cubic Ni4RhNb (F-43m), neutral point defect V_Nb, 24 atoms per supercell
functional: mBEEF
mean density of states in a window of roughly ±0.4 eV centred on E_F: 0.991 states/eV per atom
spin polarisation of the electronic states near the Fermi level: -38.94 %
cell spin magnetic moment: 8.911 μB
highest spin magnetic moment among all atomic sites: 0.538 μB